Simulation summary

[r2SCAN] baddeleyite-type hafnium oxide, carbon interstitial defect, net spin moment: 0 μB for charge +4, 1 μB for charge +3, metastable defect configuration for charge +3 (remark: one charge is never the lowest (negative U); from an extrapolated curve; such barriers missed their lab check, and real ones can be far lower): classical electron trapping barrier from configuration-coordinate potential energy curves, defect charge +4 before capture = 0.00 eV, Marcus activation energy for electron capture by the defect in charge state +4 = 0.00 eV